Calculations on Hf solute atom at the [1-10]-axis Σ3 symmetric tilt CSL boundary on the (112) plane of bcc Mo (substitutional at a Mo site 1.4 Å from the GB plane, one solute per 0.73 nm²) with r2SCAN (remark: this method missed its lab check) yield a solute segregation energy, referenced to a substitutional site in bulk Mo (negative values favour segregation) of 0.11 eV.